First-principles data

| formula | system | method | remark | TS energy shift, covered minus clean surface, gas-referenced [eV] |
|---|---|---|---|---|
| the reaction MoOCl4* → MoCl4* + O* on Mo(110) precovered with 14.3 Zn per nm² | 1.12 nm² cell | rev-vdW-DF2 | this method missed its lab check on clean surfaces' barriers; only an estimate, as no saddle converged; it binds differently on the clean surface | 5.06 |
| reaction Ru(Me-amd)2(CO)2* + H* → Ru(Me-amd)(CO)2* + HMe-amd* on Ru(0001) precovered with 10.1 H per nm² | 1.59 nm² cell, HMe-amd: N,N'-dimethylacetamidine, Me-amd: N,N'-dimethylacetamidinate | optB88-vdW//rev-vdW-DF2 | the same calculation in rev-vdW-DF2 missed its lab check on clean surfaces' barriers; the search may have missed a lower arrangement of the layer; the clean surface's value is doubtful; the barrier may be too low, as DFT didn't follow the whole path; the clean surface was searched harder than the layer; the clean surface's cell may differ in width | 0.59 |